Simulation summary

crystal	case	functional	remark	result
reaction NiCp2* → Ni(cyclo[CCHCHCHCH])(Cp)* + H* on Ni/Si-terminated NiSi(111) precovered with 2.6 Si per nm²	slab area 1.54 × 10⁻¹⁴ cm² per cell	r2SCAN+rVV10//rev-vdW-DF2	the same calculation in rev-vdW-DF2 missed its lab check on clean surfaces' barriers	forward activation barrier from the adsorbed reactant 1.13 eV; transition-state energy referenced to the vapour-phase reactant -0.36 eV; TS energy shift, covered minus clean surface, gas-referenced 0.49 eV
elementary step SiCl$_3$N(CH$_3$)$_2$* + * → SiCl$_2$N(CH$_3$)$_2$* + Cl* on C54-TiSi$_2$(111) with Si termination	-	rev-vdW-DF2	this method missed its lab check	forward activation barrier from the adsorbed reactant 0.80 eV; transition-state energy referenced to the vapour-phase reactant 0.14 eV
formation of SiH$_3$* and SiH$_2$* from SiH$_3$SiH$_2$* on (10$\bar{1}$1)-oriented hexagonal MoSi$_2$ with a terminating Si layer	-	RPBE//rev-vdW-DF2	a bond is so stretched that an adsorbate may be little more than its pieces; further bonds break past the saddle	forward activation barrier from the adsorbed reactant 0.13 eV
reaction Ru(PhEt)(chd)* → Ru(cyclo[CH2CHCHCHCHCH])(PhEt)* + H* on Ru(0001) precovered with 5.0 H per nm²	1.59 nm² cell, PhEt: ethylbenzene, chd: 1,3-cyclohexadiene	RPBE//rev-vdW-DF2	the search may have missed a lower arrangement of the layer; the reactant is unbound in this method, so this means little	forward activation barrier from the adsorbed reactant 0.79 eV
CH$_2$CC* → CHCC* + H* on the Si-terminated NbSi$_2$(10$\bar{1}$2) surface	-	optB88-vdW//rev-vdW-DF2	the same calculation in rev-vdW-DF2 missed its lab check	forward activation barrier from the adsorbed reactant 0.87 eV
surface reaction CH$_3$CCHCCH$_2$_ads → CH$_3$CCHCCH_ads + H_ads on IrAl(110), Al/Ir termination	-	rev-vdW-DF2	this method missed its lab check	forward activation barrier from the adsorbed reactant 0.48 eV
the reaction BHCl2* → BCl2* + H* on Cu(111)	-	r2SCAN+rVV10//rev-vdW-DF2	the same calculation in rev-vdW-DF2 missed its lab check	forward activation barrier from the adsorbed reactant 0.61 eV; transition-state energy referenced to the vapour-phase reactant -0.45 eV
reaction CH4* → CH3* + H* on Si-terminated ZrSi2(021) (axes c < a < b)	-	r2SCAN+rVV10//rev-vdW-DF2	the same calculation in rev-vdW-DF2 missed its lab check	forward activation barrier from the adsorbed reactant 1.26 eV; transition-state energy referenced to the vapour-phase reactant 1.13 eV
SiCl$_2$F$_2$* → SiClF$_2$* + Cl* on the Si-terminated Mo$_3$Si(110) surface	-	r2SCAN+rVV10//rev-vdW-DF2	the same calculation in rev-vdW-DF2 missed its lab check; DFT didn't follow the whole path	forward activation barrier from the adsorbed reactant 0.34 eV; transition-state energy referenced to the vapour-phase reactant -0.05 eV
reaction Si2* → 2 Si* on Ru/Si-terminated CsCl-type RuSi(110)	-	RPBE//rev-vdW-DF2	-	forward activation barrier from the adsorbed reactant 0.82 eV
formation of HCO* and OH* from HCOOH* on rhodium (111) precovered with CO at an areal density of 6.0 × 10¹⁴ cm⁻²	slab area 1.01 × 10⁻¹⁴ cm² per cell	optB88-vdW//rev-vdW-DF2	the same calculation in rev-vdW-DF2 missed its lab check on clean surfaces' barriers; the barrier may be too high, as the path starts above the reactants' lowest state	forward activation barrier from the adsorbed reactant 0.73 eV; transition-state energy relative to the separately adsorbed products 0.53 eV
the reaction SiF4* → SiF3* + F* on Si-terminated MnP-type RhSi(011) (axes b < a < c)	-	RPBE//rev-vdW-DF2	-	forward activation barrier from the adsorbed reactant 1.04 eV; transition-state energy referenced to the vapour-phase reactant 1.14 eV